DFT results

- Hf (P6_3/mmc), Rh substituting for Hf at the I2 intrinsic stacking fault on (0001): DFT-r2SCAN (remark: not checked against measurements; a lower structure may be missing) segregation energy at the site closest to the fault plane (negative = bound) -0.078 eV, segregation energy at the lowest-energy site near the fault (negative = bound) -0.179 eV